DFT results

| formula | space group | case | theory | remark | result |
|---|---|---|---|---|---|
| amorphous Ga-Zn oxide (Ga:Zn = 2:1) | - | O atom (bonded to 2 Ga and 2 Zn; to 2 Ga and 1 Zn without the defect; 3.68 Å from the defect) at interstitial H (charge +1; as a hydroxyl; nearest metals Ga at 2.4 Å, Ga at 2.5 Å, Zn at 2.8 Å, Zn at 2.9 Å and Zn at 3.3 Å) | DFT-r2SCAN | such values missed their lab check; a learned potential made the glass; includes a lasting rearrangement of the glass | nuclear quadrupole coupling constant C_Q of ¹⁷O 3.40 MHz; EFG tensor asymmetry 0.60 |
| gas-phase reaction AlCpI2 → AlI2 + Cp | - | - | a collision-limit estimate on ωB97M-V//PBE0-D3(BJ) with Lindemann falloff | not checked against measurements | common logarithm of an upper bound to k in s⁻¹ at 300 °C, N2 bath gas at 100 Pa -10.5 |
| the reaction CH3CH(CH2)CH3* → CH3CH(CH)CH3* + H* on Al/Co-terminated CoAl(110) | - | - | harmonic transition-state theory on optB88-vdW//rev-vdW-DF2 | the same calculation in rev-vdW-DF2 missed its lab check on barriers | base-10 logarithm of the forward reaction rate constant in s⁻¹ at 200 °C 10.6; base-10 logarithm of the forward reaction rate constant in s⁻¹ at 300 °C 11.0; base-10 logarithm of the forward reaction rate constant in s⁻¹ at 400 °C 11.4; lg(k_rev/s⁻¹) at 300 °C, site-normalised, unit coverages 6.4 |
| Mo | Im-3m, No. 229 | Al impurity on the (110) surface, non-reconstructed (5 4 -1) slab, steps ∥ [1-11], 11.5 Å terraces, 8.1 Å of step per Al atom | RPBE on rescaled PBEsol geometries | not checked against measurements; the binding is too near zero to tell its sign | step-edge binding energy E_b (most favourable terrace site to most favourable step site, positive for attraction to the step) 0.05 eV; shift in step-edge energy per unit length for terrace-to-step transfer of aluminum -6 meV/Å; base-10 logarithm of the occupation of the most favourable step site relative to the most favourable terrace site (dilute Boltzmann approximation, 25 °C) 0.8; base-10 logarithm of the occupation of the most favourable step site relative to the most favourable terrace site (dilute Boltzmann approximation, 200 °C) 0.5; base-10 logarithm of the occupation of the most favourable step site relative to the most favourable terrace site (dilute Boltzmann approximation, 400 °C) 0.4 |